Computed values

r²SCAN+U predicts that orthorhombic TcCrLiO₄ (space group Pmma, no. 51) has a largest atom-resolved magnetic moment of 2.43 μ_B, a saturation magnetization of 0.00 T and an energy of the lowest non-ferromagnetic order relative to the ferromagnetic state of -110 meV per magnetic atom.

r²SCAN+U+rVV10 predicts that monoclinic Mn₂LiKO₄ (space group P2₁/m, no. 11) has a largest atom-resolved magnetic moment of 3.29 μ_B, a saturation magnetization of 0.00 T and an energy of the lowest non-ferromagnetic order relative to the ferromagnetic state of -67 meV per magnetic atom.